Simulation summary

[PBE0-D3(BJ)//ωB97X-D3(BJ)] dissociative electron attachment to gas-phase AsO₂Cl yielding O⁻ and AsOCl (remark: not checked against measurements): thermodynamic threshold (T = 0 K) = 1.38 eV
[PBE0-D3(BJ)//ωB97X-D3(BJ)] gas-phase ion-pair process e⁻ + Co(SiH₃)(CO)₄ → Co(CO)₄⁺ + SiH₃⁻ + e⁻ (remark: not checked against measurements; the double hybrid and the other functionals disagree; a ground state's spin is unsure): thermodynamic threshold (T = 0 K) = 8.40 eV
[B2GP-PLYP-D3(BJ)//ωB97X-D3(BJ)] EI fragmentation La(SiH₃)₃ + e⁻ → [SiH₃]⁺ + La(SiH₃)₂ + 2e⁻ (gas phase) (remark: not checked against measurements): thermodynamic threshold (T = 0 K) = 10.38 eV
[r²SCAN-D4//ωB97X-D3(BJ)] the gas-phase dissociative ionization e⁻ + Sn(OH)(dmamp) → Sn(dmamp)⁺ + OH + 2 e⁻, dmamp: 1-dimethylamino-2-methyl-2-propoxo (remark: not checked against measurements): thermodynamic threshold (T = 0 K) = 9.47 eV
[ωB97M-V//ωB97X-D3(BJ)] dissociative electron ionisation of isolated Ir(OH) (products: Ir, OH⁺, 2 e⁻) (remark: not checked against measurements): thermodynamic threshold (T = 0 K) = 16.34 eV
[r²SCAN-D4//ωB97X-D3(BJ)] electron-induced ionization and fragmentation of an isolated Fe(O₂CH) molecule into atomic iron and a rearranged O₂CH⁺ ion (2 outgoing electrons) (remark: not checked against measurements; a ground state's spin is unsure): thermodynamic threshold (T = 0 K) = 11.62 eV
[CCSD(T)//ωB97X-D3(BJ)] Br⁻ formation from gaseous SnH₂Br₂ by electron-induced ion-pair dissociation, leaving SnH₂Br⁺ (remark: not checked against measurements): thermodynamic threshold (T = 0 K) = 7.77 eV
[B2GP-PLYP-D3(BJ)//ωB97X-D3(BJ)] the gas-phase dissociative electron attachment e⁻ + PCl2(NHtBu) → PCl2 + NHtBu⁻ (remark: not checked against measurements): thermodynamic threshold (T = 0 K) = 2.56 eV
[ωB97M-V//ωB97X-D3(BJ)] gas-phase dissociative electron attachment e⁻ + Mo(NtBu)(NMe2)2 → Mo(NMe2)2 + NtBu⁻ (remark: not checked against measurements; the double hybrid and the other functionals disagree; a ground state's spin is unsure): thermodynamic threshold (T = 0 K) = 4.33 eV
[PBE0-D3(BJ)//ωB97X-D3(BJ)] F⁻ formation from gaseous SiF₃(OAc) by electron-induced ion-pair dissociation, leaving SiF₂(OAc)⁺ (remark: not checked against measurements): thermodynamic threshold (T = 0 K) = 9.99 eV
[ωB97M-V//ωB97X-D3(BJ)] gas-phase dissociative ionization e⁻ + AlH(OiPr) → Al(OiPr)⁺ + H + 2 e⁻ (remark: not checked against measurements): thermodynamic threshold (T = 0 K) = 9.95 eV
[ωB97M-V//ωB97X-D3(BJ)] the gas-phase dissociative ionization e⁻ + IrMeF2 → IrMeF⁺ (rearranged) + F + 2 e⁻ (remark: not checked against measurements): thermodynamic threshold (T = 0 K) = 13.22 eV
[r²SCAN-D4//ωB97X-D3(BJ)] gas-phase ion-pair formation e⁻ + Hacnac → CH3NHC(CH)CH3⁺ (rearranged) + CH3CO⁻ + e⁻, parent molecule: 4-methylamino-3-penten-2-one (remark: not checked against measurements): thermodynamic threshold (T = 0 K) = 9.04 eV
[ωB97M-V//ωB97X-D3(BJ)] gas-phase ion-pair formation e⁻ + SiH3(CH2SiMe3) → SiH2(CH2SiMe3)⁺ (rearranged) + H⁻ + e⁻ (remark: not checked against measurements): thermodynamic threshold (T = 0 K) = 9.15 eV
[r²SCAN-D4//ωB97X-D3(BJ)] EI fragmentation Ta(SH)₄ + e⁻ → [SH]⁺ + Ta(SH)₃ + 2e⁻ (gas phase) (remark: not checked against measurements; a ground state's spin is unsure): thermodynamic threshold (T = 0 K) = 14.20 eV
[PBE0-D3(BJ)//ωB97X-D3(BJ)] gas-phase dissociative ionization e⁻ + MoO2Cl2(NHMe2) → MoO2Cl(NHMe2) + Cl⁺ + 2 e⁻ (remark: not checked against measurements): thermodynamic threshold (T = 0 K) = 16.32 eV
[B2GP-PLYP-D3(BJ)//ωB97X-D3(BJ)] the gas-phase dissociative electron attachment e⁻ + SbF2Cl → SbFCl⁻ + F (remark: not checked against measurements; a ground state's spin is unsure): thermodynamic threshold (T = 0 K) = 3.17 eV
[r²SCAN-D4//ωB97X-D3(BJ)] gas-phase electron-impact dissociative ionization HfHF + e⁻ → F⁺ + HfH + 2e⁻ (remark: not checked against measurements): thermodynamic threshold (T = 0 K) = 24.43 eV
[CCSD(T)//ωB97X-D3(BJ)] gas-phase dissociative electron attachment e⁻ + GeMe(OH)2 → GeMe(OH) + OH⁻ (remark: not checked against measurements): thermodynamic threshold (T = 0 K) = 0.97 eV
[CCSD(T)//ωB97X-D3(BJ)] gas-phase electron-impact dissociative ionization TeO₂F + e⁻ → O⁺ + TeOF + 2e⁻ (remark: not checked against measurements): thermodynamic threshold (T = 0 K) = 16.02 eV
[PBE0-D3(BJ)//ωB97X-D3(BJ)] fragmentation of a free PbF molecule into Pb⁺ + F⁻ by inelastic electron scattering (remark: not checked against measurements): thermodynamic threshold (T = 0 K) = 7.84 eV
[r²SCAN-D4//ωB97X-D3(BJ)] dissociative electron attachment to gas-phase CrI₂ yielding I⁻ and CrI (remark: not checked against measurements): thermodynamic threshold (T = 0 K) = -0.46 eV
[r²SCAN-D4//ωB97X-D3(BJ)] the gas-phase dissociative ionization e⁻ + MoH(CO) → Mo(CO)⁺ + H + 2 e⁻ (remark: not checked against measurements): thermodynamic threshold (T = 0 K) = 9.34 eV
[PBE0-D3(BJ)//ωB97X-D3(BJ)] gas-phase dissociative electron attachment e⁻ + Sb(iPr)Cl2 → Sb(iPr)Cl⁻ + Cl (remark: not checked against measurements): thermodynamic threshold (T = 0 K) = 2.09 eV